Simulation summary

Calculations on the reaction O-H* + SiH2Me2 → O-SiHMe2* + H2 (first ligand exchange) on α-cristobalite SiO2(101) with 4.9 single silanols per nm² (1.63 nm² cell) with transition-state theory on HSE06-D3(BJ)//r2SCAN+rVV10 with a CCSD(T) cluster correction (remark: r2SCAN+rVV10 missed its lab check on barriers) yield a base-10 logarithm of the forward reaction rate constant (s⁻¹) from the adsorbed complex at 300 °C of -3.1 and a base-10 logarithm of the forward reaction rate constant (s⁻¹) from the adsorbed complex at 400 °C of -0.9.
Calculations on the etch step (*N)2(*NH)Ti(NH2) + HF(g) + H2O(g) → (*N)2(*NH)TiF + H2O(g) + NH3(g) (HF replacing NH2, with H2O as the proton's relay; Ti in place of the reacting Si atom) on NH₂/NH-terminated β-Si₃N₄(0001) (6.0 NH₂/nm², 6.0 NH/nm²) (1.50 nm² cell) with transition-state theory on HSE06-D3(BJ)//r2SCAN+rVV10 (remark: r2SCAN+rVV10 missed its lab check on barriers; a higher saddle may lie on the way; a proton is already shared or passed in the adsorbed state) yield a log10 k (k in s⁻¹, reaction from the adsorbed state, 25 °C) of 7.8, a log10 k (k in s⁻¹, reaction from the adsorbed state, 250 °C) of 9.8 and a log10 k (k in s⁻¹, reaction from the adsorbed state, 600 °C) of 11.0.